crystal  system  method  remark  upper cutoff frequency for 50% of the cumulative phonon thermal conductivity [THz]  phonon mean-free-path threshold below which 50% of heat conduction occurs [nm]
cubic diamond (C)  Ti on a lattice site (Ti_{C}), q = -1, 1 unpaired spin, defect density 1e20 cm⁻³, RTA at 300 K without phonon-carrier scattering  r2SCAN + T-matrix and Boltzmann transport  this method missed its lab check on dopants that give free carriers; leaves out scattering by the defect's spin or reorientation; rough, as its electronic state depends on the k-points  9.4  160
4H-SiC  Rh at the C position (Rh_{C}), 4H structure, rhodium relaxes away from the quasi-cubic carbon site, net charge -1, 1 × 10^20 defects/cm^3, ignoring scattering by free carriers, within the RTA at 300 K  PBEsol (partly with r2SCAN force constants) + T-matrix and Boltzmann transport  the same calculation in r2SCAN missed its lab check on dopants that give free carriers; the defect's scattering is probably a little low; from a small supercell, whose images affect the defect strongly  2.3  1100
zinc blende InAs  Cr at the In position (Cr_{In}), within the relaxation time approximation at 300 K, 1 × 10^20 defects per cm^3, each with charge +1 and 2 unpaired electrons, no scattering by free carriers  r2SCAN + T-matrix and Boltzmann transport  this method missed its lab check on dopants that give free carriers; the defect's scattering is probably a little low; leaves out scattering by the defect's spin or reorientation; the host's gap nearly or wholly closes in this functional  0.97  390